Calculated properties

A (010) film of MnB4 (about 11 Å thick) was studied in HSE06 (remark: doubtful), where its net moment equals 0.2 μB/atom.
A (001)-oriented surface of C1 Zn1 Zr2 [No. 63] (thickness t = 6.8 Å) was studied in r2SCAN, where its work function equals 3.8 eV.
A neutral Te interstitial in MgZn7SeTe7 [Cm] (32-atom cell, from the pure elements) was studied in PET-OMat-S (machine-learned potential), where its defect formation energy equals 2.3 eV.
Within SevenNet-0 (machine-learned potential), Al3 Rh1 Sc3 Sn2 [No. 189] is found to have an energy of formation of -0.7 eV/atom.
Within HSE12, Cl2 H2 Mg1 O1 [No. 62] is found to have a computed smallest direct gap of 7.365 eV.
A neutral In-on-P antisite (site 1 of 3) in In5GaP6 [C2] (36-atom cell, from the pure elements) was studied in PET-OMat-S+D3(BJ) (machine-learned potential), where its defect formation energy equals 2.6 eV.
A neutral aluminum-on-scandium antisite defect in Al1 Ca1 Pt2 Sc1 [No. 119] (25-atom simulation cell) was studied in r²SCAN+rVV10, where its density of states within about 0.4 eV of the Fermi level equals 0.497 states/eV per atom.
Chlorine replacing selenium (3-fold site) in As2 S1 Se2 [No. 12] (1 out of 12) was studied in MACE-MPA-0 (machine-learned potential) (remark: doubtful: it includes the strain energy of another functional's geometry), where its substitution energy equals -0.6 eV.
Hf1 Mo6 Ta5 [No. 71] was studied in r2SCAN, where its lattice constant a equals 4.566 Å, its lattice constant b equals 6.461 Å and its lattice constant c equals 13.71 Å.
Within PBEsol, mercury replacing indium in F3 Fe1 In1 [No. 221] (1 out of 8) is found to have a substitution energy of 0.3 eV.
Within HSE06, a (10-10)-oriented surface of Al3 Ge2 Ni1 Y3 [No. 189] (thickness t = 11.9 Å) is found to have a work function of 3.1 eV.
Within PET-MAD-S 1.6 (machine-learned potential), SrMgAgZn [R3m] is found to have a volume of 26 Å³/atom.
Within BEEF-vdW, Ag1 Au3 La6 [No. 38] is found to have a computed band gap of 0.0 eV.
Within PBEsol, a (110) film of Fe4Ge (about 9 Å thick, with Os for the outermost Fe) is found to have a net moment of 1.3 μB/atom.
Within r²SCAN-L, Cr2ZnC [P63/mmc] (remark: doubtful) is found to have a largest spin moment on one atom of 0.648 μB.
A (101)-oriented surface of B2 Hf2 Mn1 [No. 127] (thickness t = 8.7 Å) was studied in PBEsol, where its density of states within about 0.2 eV of the Fermi level equals 0.559 states/eV per atom, its spin polarisation near the Fermi level equals -9.39 % and its largest spin moment on one atom equals 2.733 μB.